DFT results

According to TASK on r2SCAN geometries, MgZnO2 in space group Pmc2₁ with 3.12% Si substitution on the Zn sublattice, 6.6×10²⁰ cm⁻³ (ordered alloy supercell, periodic charge-neutral doping, pristine r2SCAN lattice constants, SOC not included) (remark: not checked against measurements) has a Fermi level position above the CBM (pristine host, same electron density, compensating jellium) of 1.033 eV. At the HSE06 on r2SCAN geometries level, GaP (F-43m) with S replacing 3.12% of the P atoms (7.7×10²⁰ cm⁻³) (neutral dopants arranged periodically, fixed undoped r2SCAN cell, without spin-orbit interaction) (remark: not checked against measurements; the sampled k-points may miss some valleys) shows a Fermi level relative to the conduction band minimum of 0.241 eV. According to r²SCAN, I:CdS in the wurtzite (P6₃mc) structure at [I] = 2.8×10²⁰ cm⁻³, i.e. 1.39% of the S sites (ordered neutral dopants, r2SCAN+rVV10 lattice parameters of the pristine host, spin-orbit coupling neglected) (remark: not checked against measurements) has a rigid-band Fermi level above the CBM of the pristine host at the same electron density of 0.679 eV and a rigid-band DOS at EF of the host at the same n-type carrier concentration of 8.2e+20 per eV per cm³. According to LAK on r2SCAN geometries, Te-doped AlAs (F-43m, 6.25% of As sites substituted, 1.4×10²¹ cm⁻³) (neutral dopants arranged periodically, fixed undoped r2SCAN cell, without spin-orbit interaction) (remark: not checked against measurements) has a Fermi level position above the CBM (pristine host, same electron density, compensating jellium) of 0.446 eV. According to r²SCAN, Cl-doped ZnTe (F-43m, 6.25% of Te sites substituted, 1.1×10²¹ cm⁻³) (ordered neutral dopants, r2SCAN+rVV10 lattice parameters of the pristine host, spin-orbit coupling neglected) (remark: not checked against measurements; the sampled k-points may miss some valleys) has a Fermi level position above the CBM (pristine host, same electron density, compensating jellium) of 0.689 eV. At the LAK on r2SCAN geometries level, Zn2SnO4 (P4122) with In on 12.5% of the Zn sites (3.1×10²¹ cm⁻³) (periodic array of neutral dopants, site beside 4 O, at the undoped r2SCAN lattice, site symmetry 2, no spin-orbit coupling) (remark: not checked against measurements; another form is close in energy, and other methods may prefer it; the Fermi level is uncertain) shows a Fermi level relative to the conduction band minimum of 1.870 eV. At the HSE06 on r2SCAN geometries level, Se-doped 3C-SiC (F-43m) with 3.12% of the C sites substituted (1.5×10²¹ cm⁻³) (neutral dopants arranged periodically, fixed undoped r2SCAN cell, without spin-orbit interaction) (remark: not checked against measurements) shows a Fermi level position above the CBM (pristine host, same electron density, compensating jellium) of 1.010 eV. At the HSE06 on r2SCAN geometries level, Ga-site-doped GaN (P63mc, [Zr]/([Zr]+[Ga]) = 2.78%, N_Zr = 1.2×10²¹ cm⁻³) (neutral dopants arranged periodically, fixed undoped r2SCAN cell, without spin-orbit interaction) (remark: not checked against measurements) shows a rigid-band Fermi level above the CBM of the pristine host at the same electron density of 1.329 eV and a rigid-band DOS at EF of the host at the same n-type carrier concentration of 2e+21 per eV per cm³.